First-principles data

With PET-OMAD-S (machine-learned potential), we obtain for HfTiAs [I4/mmm] a polycrystalline shear modulus in the Voigt-Reuss-Hill approximation of 63.38 GPa, a Hill Young's modulus E_H of 164.4 GPa, a Hill-averaged Poisson ratio of 0.297, a longitudinal acoustic velocity (polycrystalline average) of 4.709 km s⁻¹, an isotropic aggregate V_S of 2.531 km s⁻¹ and a Debye characteristic temperature from elastic data of 328.1 K.
Calculations on triclinic AsB5BiP2Sb [P1, #1] with PET-MAD-S 1.6 (machine-learned potential) yield a polycrystalline shear modulus in the Voigt-Reuss-Hill approximation of 109.9 GPa, a Hill Young's modulus E_H of 256.4 GPa, a highest zone-center phonon frequency of the computed cell of 724.0 1/cm, a ΔE_mix vs. P1 B5P2AsSb2 and P1 B5P2AsBi2 of 1.010 meV/atom, a Hill-averaged Poisson ratio of 0.167 and a longitudinal acoustic velocity (polycrystalline average) of 6.823 km s⁻¹.
With PET-OMat-S (machine-learned potential), we obtain for tetragonal barium gold silicide (BaAu3Si) [I4mm, #107] a polycrystalline shear modulus in the Voigt-Reuss-Hill approximation of 19.15 GPa, a Hill Young's modulus E_H of 52.64 GPa, a single-crystal elastic constant C11 of 109.7 GPa, a single-crystal elastic constant C12 of 38.64 GPa, a single-crystal elastic constant C13 of 62.34 GPa and a single-crystal elastic constant C33 of 82.49 GPa.
Calculations on Cs2O8IBr [I-4m2] with MACE-MPA-0 (machine-learned potential) yield a polycrystalline shear modulus in the Voigt-Reuss-Hill approximation of 5.58 GPa, a Hill Young's modulus E_H of 14.81 GPa, a highest zone-center phonon frequency of the computed cell of 834.8 1/cm, a ΔE_mix vs. I41/amd CsO4Br and I41/amd CsO4I of 3.724 meV/atom, a Hill-averaged Poisson ratio of 0.328 and a longitudinal acoustic velocity (polycrystalline average) of 2.482 km s⁻¹.
Calculations on Li2Cd2In2Te5Se [P1] with MACE-MPA-0 (machine-learned potential) yield a polycrystalline shear modulus in the Voigt-Reuss-Hill approximation of 12.39 GPa, a Hill Young's modulus E_H of 32.36 GPa, a highest zone-center phonon frequency of the computed cell of 352.5 1/cm, a ΔE_mix vs. Cm LiCdInSe3 and Cm LiCdInTe3 of -5.549 meV/atom, a Hill-averaged Poisson ratio of 0.306 and a longitudinal acoustic velocity (polycrystalline average) of 3.001 km s⁻¹.
Calculations on orthorhombic cesium rubidium indium bromide (CsRbInBr5) [Pmmm, #47] with PBEsol+D3 yield a polycrystalline shear modulus in the Voigt-Reuss-Hill approximation of 6.29 GPa, a Hill Young's modulus E_H of 16.77 GPa, a highest zone-center phonon frequency of the computed cell of 201.1 1/cm, a Hill-averaged Poisson ratio of 0.334, a longitudinal acoustic velocity (polycrystalline average) of 2.507 km s⁻¹ and an isotropic aggregate V_S of 1.250 km s⁻¹.
With PET-OMat-S (machine-learned potential), we obtain for orthorhombic intermetallic Sc8MnFeCu6 [Fmmm, #69] a polycrystalline shear modulus in the Voigt-Reuss-Hill approximation of 34.24 GPa, a Hill Young's modulus E_H of 89.85 GPa, a highest zone-center phonon frequency of the computed cell of 241.3 1/cm, a ΔE_mix vs. Pmmm Sc4FeCu3 and Pmmm Sc4MnCu3 of 8.224 meV/atom, a Hill-averaged Poisson ratio of 0.312 and a longitudinal acoustic velocity (polycrystalline average) of 4.899 km s⁻¹.
With PET-MAD-S 1.6 (machine-learned potential), we obtain for tetragonal AgBaNaSe4Sn [I-4, #82] a polycrystalline shear modulus in the Voigt-Reuss-Hill approximation of 13.87 GPa, a Hill Young's modulus E_H of 36.40 GPa, a single-crystal elastic constant C11 of 59.35 GPa, a single-crystal elastic constant C12 of 28.04 GPa, a single-crystal elastic constant C13 of 21.79 GPa and a single-crystal elastic constant C33 of 38.85 GPa.